First-principles data

At the PBE+U level, tetragonal BaFe₂B₂O₆ in I4/mcm shows a formation energy of -2.5 eV atom⁻¹.
According to PBE+U, cubic Eu₄NiGa₁₂ in Im3̄m has a formation energy of -0.4 eV atom⁻¹.
At the PET-OMAD-S (machine-learned potential) level, monoclinic Pb₂SiC in Cm shows a formation energy of 0.6 eV atom⁻¹.
At the PBE+U level, cubic CaCo₃Sn₄O₁₂ in Im3̄ shows a formation energy of -1.9 eV atom⁻¹.
At the TPSS level, rhombohedral CoCO₃ in R3̄c (moments aligned ferromagnetically) (remark: doubtful: it includes the strain energy of another functional's geometry) shows a formation energy of -1.1 eV atom⁻¹. Experiment gives CoCO3 (R-3c) a formation enthalpy of -713 kJ/mol, or -1.478 eV/atom (298 K).
According to PBE, tetragonal Ba₂FeTaO₆ in P4/mmm (remark: not the ground state) has a formation energy of -2.6 eV atom⁻¹.
At the PBE+D3(BJ) level, hexagonal In₄Se₃S in P6̄m2 shows a formation energy of -0.5 eV atom⁻¹.
At the r2SCAN+rVV10 level, rhombohedral Hf₂Zr₂TiO₁₀ in R3̄m (remark: doubtful: it includes the strain energy of another functional's geometry) shows a formation energy of -3.6 eV atom⁻¹.
At the PBE level, trigonal EuSnN₂ in P3m1 shows a formation energy of -0.3 eV atom⁻¹.
At the PBEsol level, monoclinic Ag₂BiPS₄ in C2/m shows a formation energy of -0.1 eV atom⁻¹.
According to PBE, tetragonal BaAl₄ in I4/mmm has a formation energy of -0.3 eV atom⁻¹. In experiments on it, the formation enthalpy is -28 kcal/mol, or -0.243 eV/atom (298 K).
At the PBE level, orthorhombic Na₅Cl₃Br₂ in Immm (remark: doubtful: it includes the strain energy of another functional's geometry) shows a formation energy of -1.8 eV atom⁻¹.